Calculated properties

## rutile SnO2 (P42/mnm), N on O's site next to Zn on Sn's site, charge +2, spin 1/2, about C1 symmetry, nucleus: Sn with 6 O at 2.03 to 2.21 Å, 3.06 Å from the atom with the most spin
HSE06 results
remark: the isotropic part lacks core polarization
smallest-magnitude principal value of the ¹¹⁹Sn hyperfine tensor: -223 MHz
A(¹¹⁹Sn) principal value (middle in magnitude): -224 MHz
largest-magnitude principal value of the ¹¹⁹Sn hyperfine tensor: -262 MHz